Simulation summary

According to HISS, a F_O center (site 1 of 2) in La6CN2O3 (space group C2/m) (x_F = 16.7%) has a density of states within about 0.4 eV of the Fermi level of 0.233 states/eV per atom.

At the HSE level, B1 ScSe shows a density of states within about 0.4 eV of the Fermi level of 0.460 states/eV per atom.

According to HSE, an As_Si center in PdHf2Si2 (space group Immm) (1 in every 16 substituted) has a density of states within about 0.4 eV of the Fermi level of 0.390 states/eV per atom.

At the GGA-PBEsol level, a P_N center in Al2Ta4CN (space group P-3m1) (1 in every 4 substituted) shows a density of states within about 0.4 eV of the Fermi level of 0.336 states/eV per atom.

According to r2SCAN+SOC, Si substituting for Ti (11-fold site) in Ti2Sn (space group P63/mmc) (1 in 24) has a density of states within about 0.4 eV of the Fermi level of 0.815 states/eV per atom.

At the r²SCAN level, a Hg_Cd center in CdY2Ge2 (space group P4/mbm) (1 in every 6 substituted) shows a density of states within about 0.4 eV of the Fermi level of 0.278 states/eV per atom.

At the GGA-PBEsol level, hexagonal SnNi3 (remark: doubtful: the average over energy may be far from the value at the Fermi level itself, and can even change the other way) shows a density of states within about 0.4 eV of the Fermi level of 0.829 states/eV per atom.

According to LDA, a V_Mg^{×} center (next to 4 Mg, 8 Rh and 2 Si) in Rh3Mg2Si (space group Cmmm) (36-atom supercell) has a density of states within about 0.4 eV of the Fermi level of 0.330 states/eV per atom.

According to GGA-PBEsol, AlTi8Sb2 (space group C2/m) has a density of states within about 0.4 eV of the Fermi level of 1.103 states/eV per atom, a shear modulus (Hill average) of 32.24 GPa, a Young's modulus (Hill average) of 88.36 GPa, a Poisson's ratio (Hill average) of 0.370, a longitudinal speed of sound in a polycrystal of 5.229 km/s and a transverse speed of sound in a polycrystal of 2.374 km/s.

At the r2SCAN+rVV10 level, cubic perovskite FeBaO3 shows a density of states within about 0.4 eV of the Fermi level of 0.160 states/eV per atom, a spin polarisation near the Fermi level of 36.79 % and a largest spin moment on one atom of 3.406 μB.

According to rVV10, a Ta_Pd^{×} center in PdTa2Se6 (space group C2/m) (45-atom supercell) has a density of states within about 0.4 eV of the Fermi level of 0.288 states/eV per atom.

At the HISS level, SrCa2Zn2 (space group C2/m) shows a density of states within about 0.4 eV of the Fermi level of 0.665 states/eV per atom.

At the vdW-DF2 level, a neutral Ir vacancy (next to 6 Ir, 4 Sc and 4 Ti) in Sc3TiIr4 (space group P4/mmm) (32-atom cell) shows a density of states within about 0.4 eV of the Fermi level of 0.540 states/eV per atom.

At the HSE level, a V_Y^{×} center in ScY2As2 (space group P4/mbm) (30-atom supercell) shows a density of states within about 0.4 eV of the Fermi level of 0.464 states/eV per atom.

At the mBEEF level, Zn4NbTa3 (space group I4mm) shows a density of states within about 0.4 eV of the Fermi level of 0.774 states/eV per atom and an energy of mixing from TaZn and NbZn in the P4/nmm structure of -0.335 meV/atom.

According to r²SCAN, a v_Ti^{×} center (site 1 of 2) in Mn4VTi3 (space group P4/mmm) (32-atom supercell) (remark: doubtful) has a density of states within about 0.4 eV of the Fermi level of 0.741 states/eV per atom, a spin polarisation near the Fermi level of -62.50 %, a net spin moment of the cell of 13.53 μB and a largest spin moment on one atom of 2.183 μB.

According to r²SCAN, an As_Sn center (site 3 of 3) in Sn8Cu7Au (space group P2/m) (1 in every 16 substituted) has a density of states within about 0.4 eV of the Fermi level of 0.322 states/eV per atom.

According to r2SCAN+SOC, Nb5Mo7Pt2Al2 (space group Pm) has a density of states within about 0.4 eV of the Fermi level of 0.864 states/eV per atom.

According to HSE, a Na_In center in InTe (space group Fm-3m) (1 in every 16 substituted) has a density of states within about 0.4 eV of the Fermi level of 0.363 states/eV per atom.

According to optB86b-vdW, a Pb_Cr center (4-fold site) in Cr23C6 (space group Fm-3m) (1 in every 23 substituted) has a density of states within about 0.4 eV of the Fermi level of 0.933 states/eV per atom.

At the r2SCAN+rVV10 level, an As_Cu center in auricupride (Cu3Au) (1 in every 24 substituted) shows a density of states within about 0.4 eV of the Fermi level of 0.302 states/eV per atom.

At the LDA level, a V_Al^{×} center (site 1 of 4) in Al7Ni5Rh2 (space group P2/m) (28-atom supercell) shows a density of states within about 0.4 eV of the Fermi level of 0.474 states/eV per atom.

At the LDA level, NiPtCo4Fe6 (space group P4mm) shows a density of states within about 0.4 eV of the Fermi level of 1.054 states/eV per atom, a spin polarisation near the Fermi level of -67.32 % and a largest spin moment on one atom of 2.955 μB.

According to WC, MnFe2Co4Pd2 (space group P3m1) has a density of states within about 0.4 eV of the Fermi level of 1.087 states/eV per atom, a spin polarisation near the Fermi level of -50.76 % and a largest spin moment on one atom of 2.953 μB.